* Si dangling bond (backed by two O and one Si) with added Br near the interface of SiO2 on Si(001) (model 2), 0.9 Å into the amorphous SiO2 from interface 1: DFT-r2SCAN (remark: one site in one model; the defect moves or rebonds away from this site; the site was built around H, so may be tight; a lower structure may be missing; its depth differs with its charge; not checked against measurements) energy of the passivation reaction with respect to free Br2 molecules, for a Fermi level at the center of the Si bandgap (negative values exothermic) -1.45 eV, energy of passivation by HBr with elimination of 1/2 H2 (EF midway between the Si VBM and CBM, negative if exothermic) -0.92 eV